{"compound": "O3-sodium cobalt oxide", "space_group": "R-3m", "system": "(11-20) surface plane, 4.3 Å film", "method": "HSE06 hybrid DFT", "computed band gap [eV]": 2.8}
{"compound": "ordered Ta0.4Nb0.6", "space_group": "Fmmm", "method": "r2SCAN meta-GGA", "computed band gap [eV]": 0.0}